When Hf5Sc3In in Fmm2 is calculated with MACE-MPA-0 (machine-learned potential), the Hill shear modulus is 42.55 GPa, the Hill Young's modulus E_H is 108.6 GPa, the highest Γ-point phonon frequency of the simulation cell is 175.7 cm^-1, the ΔE_mix vs. I4/mmm Sc₈In and I4/mmm Hf₈In is 23.27 meV/atom, the Poisson's ratio (Voigt–Reuss–Hill average) is 0.276 and the v_L (polycrystal) is 3.830 km/s. We ran PET-MAD-S 1.6 (machine-learned potential) on MoNbPt₄ in Pmmm and found that its Hill shear modulus is 116.6 GPa, its Hill Young's modulus E_H is 298.4 GPa, its Poisson's ratio (Voigt–Reuss–Hill average) is 0.279, its v_L (polycrystal) is 4.694 km/s, its transverse acoustic velocity v_T in polycrystalline form is 2.598 km/s and its θ_D from the mean sound velocity is 345.5 K. When BeHg₃SeTe₃ in R3m is calculated with PET-OMat-S (machine-learned potential), the Hill shear modulus is 14.64 GPa, the Hill Young's modulus E_H is 39.04 GPa, the single-crystal elastic constant C11 is 58.11 GPa, the single-crystal elastic constant C12 is 27.03 GPa, the single-crystal elastic constant C13 is 26.98 GPa and the single-crystal elastic constant C33 is 74.45 GPa. When Hf₅Mg in P4/mmm is calculated with MACE-MPA-0 (machine-learned potential), the Hill shear modulus is 37.64 GPa, the Hill Young's modulus E_H is 98.85 GPa, the single-crystal elastic constant C11 is 161.0 GPa, the single-crystal elastic constant C12 is 41.31 GPa, the single-crystal elastic constant C13 is 73.34 GPa and the single-crystal elastic constant C33 is 101.5 GPa.